Simulation summary

formula  system  theory  remark  Al 2p3/2 binding energy (referenced to the vacuum level of the adsorbate-free surface, calibrated to one measured line) [eV]
bare α-Al2O3(0001)  surface Al atom (bonded to 3 O, and to S of the adsorbate; 0.5 Å above the adsorbate-free surface's top heavy atom) beside intact adsorbed COS, coverage 0.73 per nm²  PBEsol ΔSCF on r2SCAN+rVV10 geometries  its lab check passed, but had no case like this; its calibration, in a metal, may not carry over  79.03